Calculated properties

aniline adsorbed on Si0.5Ge0.5(100)-(2×1), with one Cl on each dimer atom, molecular adsorption, coverage 0.82 nm⁻²; ωB97M-V//r2SCAN+rVV10 (remark: not checked against measurements; one random arrangement of the alloy); adsorption energy (negative if bound) -0.55 eV
acetylacetone (enol) adsorbed on Si(100)-(2×1), with one Cl on each dimer atom, molecular adsorption, coverage 0.85 nm⁻²; ωB97M-V//r2SCAN+rVV10 (remark: not checked against measurements); adsorption energy (negative if bound) -0.42 eV
SiMe3F adsorbed on bare cubic TaN(100), distorted, molecular adsorption, coverage 0.65 nm⁻²; rev-vdW-DF2 (remark: the same calculation in r2SCAN+rVV10 missed its lab check; the thin slab distorts; the surface is metastable, as it has a lower form; at best metastable, as a reacted form is lower in r2SCAN+rVV10); adsorption energy (negative if bound) -0.71 eV
WF6 on a (2×2)-O overlayer at hcp hollows on Ru(0001), θ_O = 1/4 ML, molecular adsorption, coverage 0.99 nm⁻²; vdW-DF2 (remark: not checked against measurements; partly dissociated, with a bond stretched by over 18%; a bond of the surface opens); adsorption energy (negative if bound) -0.57 eV
SiO adsorbed on Ir(111); optB88-vdW//rev-vdW-DF2 (remark: the same calculation in rev-vdW-DF2 missed its lab check); adsorption energy (negative if bound) -2.85 eV; formation energy (against H2O(g), SiH4(g) and H2(g)) -1.62 eV
BF3 on unpassivated, bare W(110), molecular adsorption, coverage 0.88 nm⁻²; rev-vdW-DF2 (remark: the same calculation in r2SCAN+rVV10 missed its lab check); adsorption energy (negative if bound) -0.64 eV
MoO2Cl2 adsorbed on fluorinated rutile TiO2(110) with 5.2 terminal and 5.2 bridging F per nm², molecular adsorption, coverage 0.87 nm⁻²; RPBE-D3//r2SCAN+rVV10 (remark: not checked against measurements; depends on the slab's thickness; the surface is metastable, as it has a lower form); adsorption energy (negative if bound) -0.21 eV
I2 on Ni/Si-terminated NiSi(111); r2SCAN+rVV10//rev-vdW-DF2 (remark: the same calculation in rev-vdW-DF2 missed its lab check; some starts fell apart, so it may be short-lived); adsorption energy (negative if bound) -1.05 eV; formation energy (against HI(g) and H2(g)) -0.95 eV